Simulation summary

Crystal, Space group, System, Method, Result
WMoS4, -, sheet, TPSS, calculated largest eigenvalue gap in the neighborhood of the Fermi level 1.839 eV; calculated occupied-unoccupied gap 1.839 eV
MoWSe2Te2, "P3m1, #156", -, rev-vdW-DF2, a 3.416 Å; cell parameter along the c axis 27.13 Å
YLaSi, "I4/mmm, #139", -, DFT (PBE), density of states within about 0.4 eV of the Fermi energy 1.041 states/eV per atom
(100) SnGeO4 surface, "I-4m2, #119", 7.8 Å thick film, r2SCAN meta-GGA, electron affinity 4.9 eV
NbTaTiC3, "Cm, #8", "neutral Ta antisite on the Ti site, 24-atom supercell at +0.75% (10-10) epitaxial strain", DFT (PBE), density of states within about 0.4 eV of the Fermi energy 0.317 states/eV per atom
PbSiGe2, "P-4m2, #115", -, DFT (PBE), density of states within about 0.4 eV of the Fermi energy 0.144 states/eV per atom
Pt2W, "Immm, #71", -, DFT (PBE), density of states within about 0.4 eV of the Fermi energy 0.513 states/eV per atom
Sn2TaS5Se, "Cm, #8", -, PBE+D3(BJ), formation energy -0.7 eV per atom